Relaxed structures from a DFT study of interstitial N at the coincidence interface of Si-terminated CoSi2(111) with Ru(0001)

They can include metastable forms and reference structures, such as a clean host or a free molecule. Learned potentials proposed many of the starting structures, and made any amorphous part.

A slab (Co35NRu52Si70), relaxed in r2SCAN with the first 34 atoms held:
158
Lattice="9.3964 3.255 0 -7.5171 6.51 0 0 0 34.78" pbc="T T F"
Ru 3.912 2.855 12.574
Ru 2.38 4.944 12.574
Ru 4.955 5.226 12.574
Ru -1.651 2.217 12.725
Ru 1.214 2.445 12.683
Ru 6.659 3.095 12.683
Ru -4.788 6.826 12.725
Ru 0.772 7.237 12.725
Ru 3.374 7.486 12.683
Ru -3.25 4.467 12.837
Ru -0.377 4.727 12.837
Ru -2.039 7.086 12.837
Ru 9.387 3.257 13.3
Si -0.111 2.362 14.631
Si -5.432 5.419 14.631
Si -1.889 5.427 14.641
Si -0.124 8.499 14.631
Si 3.792 1.951 14.658
Si 1.656 5.5 14.658
Si 5.798 5.575 14.658
Co 3.749 4.342 14.96
Co 1.771 1.116 15.12
Co 7.531 4.242 15.12
Co 1.944 7.668 15.12
Co -3.706 4.341 15.526
Co -0.04 4.396 15.526
Co -1.921 7.544 15.526
Si 1.897 3.27 16.08
Si 5.603 3.274 16.08
Si 9.387 3.257 16.092
Si 3.747 6.482 16.08
Si -1.857 3.215 16.226
Si -3.821 6.505 16.226
Si 0.011 6.56 16.226
Ru 1.298 0.908 6.505
Ru -3.039 2.942 6.517
Ru -0.306 3.17 6.52
Ru 2.449 3.412 6.504
Ru 5.206 3.676 6.503
Ru 7.95 3.931 6.504
Ru -4.631 5.183 6.52
Ru -1.886 5.424 6.523
Ru 0.841 5.671 6.517
Ru 3.6 5.932 6.504
Ru -3.463 7.665 6.517
Ru -0.722 7.922 6.518
Ru 2.006 8.181 6.504
Ru -1.592 2.255 8.539
Ru 1.123 2.482 8.517
Ru 3.912 2.736 8.513
Ru 6.674 2.993 8.517
Ru 9.387 3.256 8.533
Ru 2.28 5.003 8.514
Ru 5.059 5.282 8.514
Ru -4.779 6.754 8.539
Ru 0.709 7.266 8.539
Ru 3.455 7.546 8.518
Ru -3.184 4.534 8.562
Ru -0.466 4.749 8.562
Ru -2.012 6.995 8.561
Ru 2.43 3.394 10.542
Ru 5.231 3.674 10.542
Ru 3.588 5.96 10.542
Ru -3.04 2.961 10.634
Ru 0.824 5.664 10.634
Ru -3.448 7.659 10.634
Ru 1.266 0.893 10.66
Ru -0.296 3.167 10.681
Ru 7.978 3.916 10.661
Ru -4.642 5.178 10.681
Ru -1.889 5.428 10.723
Ru -0.728 7.937 10.682
Ru 2.003 8.217 10.661
Si 3.747 4.339 17.512
Si 1.848 1.098 17.562
Si 7.508 4.32 17.563
Si 1.889 7.61 17.561
Si -3.766 4.335 17.753
Si -0.007 4.348 17.755
Si -1.89 7.598 17.754
Co 1.913 3.243 18.367
Co 5.616 3.304 18.368
Co 9.382 3.259 18.357
Co 3.714 6.471 18.365
Co -1.885 3.211 18.474
Co -3.809 6.53 18.467
Co 0.03 6.542 18.476
Si 0.024 2.158 19.187
Si 3.766 2.194 19.2
Si -5.681 5.399 19.156
Si -1.888 5.428 19.215
Si 1.879 5.397 19.213
Si 5.602 5.429 19.209
Si -0.017 8.723 19.19
Si 1.877 3.259 20.703
Si 5.635 3.267 20.707
Si 9.386 3.258 20.686
Si -3.763 6.509 20.749
Si 3.742 6.495 20.696
Si -1.878 3.248 20.761
Si -0.005 6.51 20.762
Co -5.661 5.409 21.434
Co 0.007 2.161 21.492
Co 3.752 2.178 21.488
Co -1.885 5.42 21.508
Co 1.874 5.418 21.519
Co 5.626 5.433 21.506
Co 0 8.692 21.493
Si 1.878 1.075 22.237
Si -1.884 7.601 22.238
Si -3.769 4.341 22.253
Si -0.006 4.328 22.263
Si 3.756 4.335 22.262
Si 7.511 4.348 22.275
Si 1.863 7.591 22.273
Si -5.661 5.406 23.669
Si 0.004 2.156 23.791
Si 3.759 2.161 23.775
Si -1.868 5.403 23.792
Si 1.874 5.427 23.808
Si 5.625 5.439 23.802
Si 0.016 8.702 23.794
Co -1.838 7.608 24.529
Co 1.873 1.022 24.558
Co 0.014 4.319 24.576
Co 3.755 4.313 24.57
Co -3.804 4.369 24.579
Co 7.489 4.372 24.597
Co 1.902 7.609 24.629
Si 1.896 3.235 25.331
Si 9.301 3.288 25.328
Si 3.742 6.425 25.323
Si -3.68 6.558 25.276
Si -1.869 3.266 25.362
Si 5.638 3.267 25.359
Si 0.004 6.483 25.358
Co -5.586 5.465 26.055
Si 1.789 1.166 26.798
Si -3.712 4.223 26.819
Si -1.849 7.617 26.776
Si 0.103 4.256 26.872
Si 7.512 4.345 26.933
Si 3.77 4.419 26.896
Si 1.722 7.49 26.943
Co -7.421 6.442 27.623
Co 3.758 6.67 27.621
Co 2.02 3.164 27.673
Co 5.582 3.195 27.686
Co -1.87 3.354 27.716
Co -0.188 6.38 27.697
Si 3.771 1.766 28.33
Si -0.01 2.146 28.341
Si 1.881 5.404 28.338
Si 5.615 5.41 28.333
Si 0.003 8.663 28.317
Si -5.342 5.612 28.448
Si -2.28 5.639 28.357
N -3.799 6.516 28.848

A slab (Co35Ru52Si70), relaxed in r2SCAN with the first 34 atoms held:
157
Lattice="9.3964 3.255 0 -7.5171 6.51 0 0 0 34.78" pbc="T T F"
Ru 3.912 2.855 12.574
Ru 2.38 4.944 12.574
Ru 4.955 5.226 12.574
Ru -1.651 2.217 12.725
Ru 1.214 2.445 12.683
Ru 6.659 3.095 12.683
Ru -4.788 6.826 12.725
Ru 0.772 7.237 12.725
Ru 3.374 7.486 12.683
Ru -3.25 4.467 12.837
Ru -0.377 4.727 12.837
Ru -2.039 7.086 12.837
Ru 9.387 3.257 13.3
Si -0.111 2.362 14.631
Si -5.432 5.419 14.631
Si -1.889 5.427 14.641
Si -0.124 8.499 14.631
Si 3.792 1.951 14.658
Si 1.656 5.5 14.658
Si 5.798 5.575 14.658
Co 3.749 4.342 14.96
Co 1.771 1.116 15.12
Co 7.531 4.242 15.12
Co 1.944 7.668 15.12
Co -3.706 4.341 15.526
Co -0.04 4.396 15.526
Co -1.921 7.544 15.526
Si 1.897 3.27 16.08
Si 5.603 3.274 16.08
Si 9.387 3.257 16.092
Si 3.747 6.482 16.08
Si -1.857 3.215 16.226
Si -3.821 6.505 16.226
Si 0.011 6.56 16.226
Ru 1.298 0.908 6.505
Ru -3.039 2.942 6.517
Ru -0.306 3.17 6.52
Ru 2.449 3.412 6.504
Ru 5.206 3.676 6.503
Ru 7.95 3.931 6.504
Ru -4.63 5.183 6.52
Ru -1.886 5.425 6.523
Ru 0.841 5.671 6.517
Ru 3.6 5.933 6.504
Ru -3.463 7.665 6.517
Ru -0.722 7.923 6.519
Ru 2.006 8.181 6.504
Ru -1.592 2.255 8.539
Ru 1.123 2.482 8.517
Ru 3.912 2.736 8.513
Ru 6.674 2.993 8.517
Ru 9.388 3.256 8.533
Ru 2.28 5.003 8.514
Ru 5.059 5.282 8.514
Ru -4.779 6.754 8.539
Ru 0.709 7.266 8.539
Ru 3.455 7.546 8.518
Ru -3.184 4.534 8.562
Ru -0.466 4.75 8.562
Ru -2.012 6.995 8.561
Ru 2.43 3.394 10.542
Ru 5.231 3.674 10.542
Ru 3.588 5.96 10.542
Ru -3.04 2.961 10.634
Ru 0.824 5.664 10.634
Ru -3.448 7.659 10.634
Ru 1.266 0.893 10.66
Ru -0.296 3.168 10.681
Ru 7.978 3.916 10.661
Ru -4.642 5.178 10.681
Ru -1.888 5.428 10.723
Ru -0.728 7.937 10.682
Ru 2.003 8.217 10.661
Si 3.749 4.339 17.512
Si 1.848 1.098 17.564
Si 7.509 4.321 17.562
Si 1.889 7.61 17.561
Si -3.762 4.336 17.753
Si -0.005 4.348 17.754
Si -1.889 7.6 17.755
Co 1.916 3.242 18.367
Co 5.618 3.306 18.369
Co 9.381 3.259 18.357
Co 3.717 6.472 18.362
Co -1.881 3.212 18.473
Co -3.807 6.531 18.47
Co 0.031 6.542 18.475
Si -5.681 5.399 19.148
Si 0.027 2.158 19.187
Si 3.769 2.195 19.201
Si -1.885 5.428 19.216
Si 1.882 5.399 19.204
Si 5.604 5.431 19.206
Si -0.017 8.723 19.19
Si 1.887 3.262 20.702
Si 5.636 3.27 20.708
Si 9.389 3.259 20.687
Si 3.746 6.506 20.694
Si -1.87 3.255 20.759
Si -3.755 6.516 20.755
Si -0.006 6.512 20.761
Co -5.65 5.422 21.427
Co 0.018 2.165 21.491
Co 3.76 2.176 21.495
Co -1.885 5.426 21.511
Co 1.877 5.425 21.504
Co 5.629 5.441 21.501
Co -0.003 8.69 21.494
Si 3.756 4.342 22.247
Si 7.515 4.349 22.242
Si 1.881 1.082 22.255
Si -3.768 4.344 22.262
Si 0 4.335 22.255
Si -1.877 7.603 22.265
Si 1.871 7.598 22.255
Si -5.643 5.427 23.667
Si 0.017 2.17 23.792
Si 3.758 2.152 23.782
Si -1.882 5.408 23.792
Si 1.873 5.434 23.798
Si 5.614 5.446 23.797
Si 0.007 8.687 23.798
Co 3.744 4.297 24.543
Co 7.49 4.375 24.536
Co 1.892 1.022 24.594
Co -0.001 4.343 24.561
Co -3.814 4.383 24.6
Co -1.856 7.59 24.579
Co 1.939 7.633 24.596
Si 1.866 3.24 25.332
Si -1.896 3.266 25.335
Si 5.649 3.258 25.329
Si 9.314 3.315 25.298
Si 3.756 6.409 25.302
Si -3.688 6.549 25.286
Si 0.024 6.514 25.342
Co -5.576 5.461 26.127
Si 1.888 1.156 26.88
Si -3.713 4.318 26.896
Si 0.001 4.332 26.862
Si 3.758 4.341 26.856
Si 7.522 4.339 26.855
Si 1.797 7.55 26.892
Si -1.941 7.552 26.893
Co 1.89 3.239 27.65
Co 5.653 3.219 27.625
Co -7.442 6.512 27.577
Co -0.051 6.51 27.647
Co 3.764 6.559 27.579
Co -1.915 3.254 27.65
Si 5.614 5.371 28.248
Si 0.044 8.709 28.242
Si -0.046 2.185 28.27
Si 3.783 2.258 28.283
Si -1.825 5.383 28.3
Si 1.867 5.426 28.266
Si -5.873 5.284 28.57
